First-principles data

Q: What does r2SCAN meta-GGA give for rhombohedral Cd3IrO6 (R-3, rhombohedral)?
A: The crystal density is 7.78 g/cc, the decomposition energy ΔEd (compound minus competing phases) is 30 meV atom⁻¹ and the E_coh is 3.79 eV atom⁻¹.

Task: estimate the RPA, on RPBE's structures result for a (31-1)-oriented monoclinic ZrNi5B2 surface (C2/m, monoclinic) (sites: 2).
Answer: CO adsorption energy E_ads calculated within the random-phase approximation (RPA) -2.11 eV

Task: estimate the r²SCAN+rVV10 result for trigonal SrZn2As2 (P-3m1, trigonal).
Answer: crystal density 5.55 g/cc, decomposition energy ΔEd (compound minus competing phases) -91 meV atom⁻¹ and E_coh 3.09 eV atom⁻¹

Q: What does r²SCAN+rVV10 give for the (120) face of orthorhombic silver thiophosphate (Ag3PS4) (Pmn21, orthorhombic)?
A: The specific surface energy is 0.37 J m⁻².

Q: What does HSE06 hybrid DFT give for GdCuS2 (P21/c)?
A: The E_form is -1.57 eV atom⁻¹.

Task: estimate the r2SCAN meta-GGA result for orthorhombic MgCd2S3 (Cmc21, orthorhombic).
Answer: E_form -1.09 eV atom⁻¹

Task: estimate the r²SCAN+rVV10 result for a (01-12)-oriented rhombohedral Pd20Te7 surface (R-3, rhombohedral).
Answer: WF 4.80 eV

Q: What does RPBE give for a (010)-oriented monoclinic Ti4TaV surface (C2/m, monoclinic) (slab: large) (remark: relaxed again into space group P2_1/m)?
A: The E_ads(O) from RPBE is -2.973 eV.